Calculated properties

Crystal; Space group; Case; Theory; Remark; Isotropic ²⁹Si hyperfine coupling a [MHz]; Axial ²⁹Si hyperfine coupling b (A∥ = a + 2b) [MHz]
4H-silicon carbide; -; beryllium–sulfur complex (Be_{Si}–S_{C}), 4H polytype, charge +1, spin 1/2, on the hexagonal site of Si and the quasi-cubic site of C, about C1 symmetry, nucleus: Si with 4 C at 1.87 to 1.89 Å, 1.87 Å from the atom with the most spin, the lower in isotropic coupling's size of 2 such; HSE; the isotropic part lacks core polarization; 24.2; 0.57
diamond cubic Si; Fd-3m; Al on Si's site next to Te on Si's site, charge 0, spin 1/2, about C3v symmetry, nucleus: Si with 4 Si at 2.35 to 2.36 Å, 5.76 Å from the atom with the most spin, mean of 6 alike; DD-PBE0 on HSE06 geometries; "the cell is far too small for this state; the isotropic part lacks core polarization"; -21.0; -0.34